Computed values

Formula; Symmetry; System; Method; Electron band mass [m0]
IrSbP; #14; under biaxial strain of +1.6% in the (001) plane; mBJ; 0.44